Computed values

[HSEsol] Bi3SbS6, (110) slab, slab thickness of about 8 Å, indexed in the ordered cell, S atoms nearest the surface replaced with Se: ionization potential = 5.57 eV
[r²SCAN] Mg4Au3Bi (R-3m), neutral interstitial B (B_{i}), 32-atom supercell, elemental reference states: formation energy = 2.19 eV
[HSE06] BaPtGa3 (I4mm), (100)-oriented surface, 6.7 Å thick: work function = 3.49 eV
[rVV10] Co3NiPt4Se16 (P1): density of states within about 0.4 eV of the Fermi level = 0.411 states/eV per atom, energy of mixing from CoPtSe4 and NiPtSe4 in the P1 structure = -3.982 meV/atom
[SevenNet-l3i5 (machine-learned potential)] Ca4Mg (P-421c): lowest optical phonon at the zone centre (negative if imaginary) = 70.83 cm⁻¹
[PBEsol] WVS4 (P-6m2): density of states within about 0.4 eV of the Fermi level = 0.304 states/eV per atom, spin polarisation near the Fermi level = -18.63 %, largest spin moment on one atom = 0.804 μB
[PET-MAD-S 1.6 (machine-learned potential)] MgZn3Sn2SO7 (Cm), middle pair: interaction energy of the pair (negative for attraction) = -0.851 eV
[HSE06] In2Al4P3Sb3 (P3m1), Si substituting for In (next to 3 P and 1 Sb), 1 in 8: theoretical gap between filled and empty levels = 0.000 eV
[HSE06] YNi4Cu8 (C2/m), neutral H interstitial, 26-atom cell, from the pure elements (remark: doubtful: it includes the strain energy of another functional's geometry): formation energy = 0.02 eV
[PBEsol] InGa3N2As2 (R3m), (11-20)-oriented surface, 9.1 Å thick: ionization potential = 4.65 eV
[PET-OMat-S (machine-learned potential)] HfZrIr2Sb2 (P-42m): elastic Debye temperature = 273.6 K
[MACE-MPA-0 (machine-learned potential)] Nb5Co (Cmmm): lowest optical phonon at the zone centre (negative if imaginary) = 103.4 cm⁻¹
[HSE06] Pd2CuIn (I4/mmm), (100) surface, 4.1 Å film (remark: doubtful: it includes the strain energy of another functional's geometry): surface energy = 1.33 J/m2
[PBEsol] La2Ni2In (P4/mbm), (100)-oriented surface, 11.3 Å thick: density of states within about 0.2 eV of the Fermi level = 0.776 states/eV per atom
[MS-B86bl] Ca3Pt2Rh2Ge4 (C2/m), Sn replacing Ge (Sn_{Ge}) (3-fold site), on 1 of 12 sublattice sites: density of states within about 0.4 eV of the Fermi level = 0.392 states/eV per atom
[r²SCAN+rVV10] MnNiSn (F-43m), (110)-oriented surface, 10.2 Å thick: density of states within about 0.2 eV of the Fermi level = 0.462 states/eV per atom, largest spin moment on one atom = 4.124 μB